Calculated properties

* bare monoclinic HfO2(001), surface Hf atom (bonded to 5 O, and to O of the adsorbate; 0.8 Å below the adsorbate-free surface's top heavy atom) beside intact adsorbed MeOH, coverage 0.95 per nm²: r²SCAN+rVV10 (remark: the surface is metastable, as it has a lower form; at best metastable, as a reacted form is lower) length of the shortest hafnium–oxygen bond 1.99 Å, length of the longest hafnium–oxygen bond 2.32 Å, bond length between surface Hf and adsorbate O 2.31 Å